Simulation summary

transition-state theory on HSE06-D3(BJ)//r2SCAN+rVV10 with a ωB97M-V cluster correction run on β-Si3N4(0001) with 6.0 NH2 and 6.0 NH per nm², reaction N-Si(SiCl3)Cl2* + NH2 → N-Si(SiCl3)Cl(NH2)* + Cl (ligand's substitution by a radical; following N-H* + Si2Cl6 → N-Si(SiCl3)Cl2* + HCl; the grafted Si is bonded to one NH of the surface; SiCl3 = trichlorosilyl), 1.50 nm² cell (remark: not checked against measurements; a barrierless path may exist) finished: log10 of the rate of crossing the barrier in s⁻¹ (from the gas at 1 Torr, per free site, 100 °C) = -2.6, log10 of the rate of crossing the barrier in s⁻¹ (from the gas at 1 Torr, per free site, 200 °C) = -1.6, log10 of the rate of crossing the barrier in s⁻¹ (from the gas at 1 Torr, per free site, 300 °C) = -1.0, log10 of the rate of crossing the barrier in s⁻¹ (from the gas at 1 Torr, per free site, 400 °C) = -0.5, log10 of the rate constant of crossing the barrier in s⁻¹ (from the start of the path, 100 °C) = 4.9, log10 of the rate constant of crossing the barrier in s⁻¹ (from the start of the path, 200 °C) = 6.3
transition-state theory on rev-vdW-DF2//r2SCAN+rVV10 run on Ge(110) surface with H termination, reaction SiH3CH3(g) + H* → SiH2CH3* + H2(g) (exchange with a surface group; the two bonds swap partners) at a surface Ge atom, periodic surface cell, 1.36 nm² (remark: not checked against measurements) finished: log10 of the rate of crossing the barrier in s⁻¹ (from the gas at 1 Torr, per free site, 300 °C) = -14.9, log10 of the rate of crossing the barrier in s⁻¹ (from the gas at 1 Torr, per free site, 400 °C) = -12.2, log10 of the rate of crossing the barrier in s⁻¹ (from the gas at 1 Torr, per free site, 500 °C) = -10.3, log10 of the rate constant of crossing the barrier in s⁻¹ (from the adsorbed state, 300 °C) = -6.3
transition-state theory on r2SCAN+rVV10 run on α-cristobalite SiO2(101) surface with 4.9 single silanol groups/nm², reaction O-GaCl2* + H2O → O-GaCl(OH)* + HCl (co-reactant's ligand exchange; following O-H* + GaCl3 → O-GaCl2* + HCl; the grafted Ga is bonded to one O and one OH of the surface), slab area 1.63 nm² per cell (remark: this method missed its lab check on barriers; a higher saddle may lie on the way) finished: log10 of the rate of crossing the barrier in s⁻¹ (from the gas at 1 Torr, per free site, 200 °C) = -2.6, log10 of the rate of crossing the barrier in s⁻¹ (from the gas at 1 Torr, per free site, 300 °C) = -1.8, log10 of the rate of crossing the barrier in s⁻¹ (from the gas at 1 Torr, per free site, 400 °C) = -1.3, log10 of the rate constant of crossing the barrier in s⁻¹ (from the adsorbed state, 100 °C) = -5.3, log10 of the rate constant of crossing the barrier in s⁻¹ (from the adsorbed state, 200 °C) = -1.5, log10 of the rate constant of crossing the barrier in s⁻¹ (from the adsorbed state, 300 °C) = 1.0
transition-state theory on HSE06-D3(BJ)//r2SCAN+rVV10 run on Si0.5Ge0.5(100) with Si–Ge heterodimers capped by OH at Si and H at Ge, on alternate sides of the row, etch step (*GeH)(*Si)2Si(OH) + HF(g) → (*Si)2SiF(OH) + *GeH2 (HF breaking the Si-Ge dimer bond), initial-state d(Si–O) = 1.66 Å, d(Si–Si) = 2.35, 2.37 Å, d(Si–Ge) = 2.47 Å, 1.22 nm² surface cell (remark: r2SCAN+rVV10 missed its lab check on barriers; one random arrangement of the alloy) finished: log10 of the rate of crossing the barrier in s⁻¹ (from the gas at 1 Torr, per free site, 250 °C) = -7.1, log10 of the rate of crossing the barrier in s⁻¹ (from the gas at 1 Torr, per free site, 600 °C) = -3.0, log10 of the rate constant of crossing the barrier in s⁻¹ (from the adsorbed state, 25 °C) = -14.8, log10 of the rate constant of crossing the barrier in s⁻¹ (from the adsorbed state, 250 °C) = -2.9, log10 of the rate constant of crossing the barrier in s⁻¹ (from the adsorbed state, 600 °C) = 3.4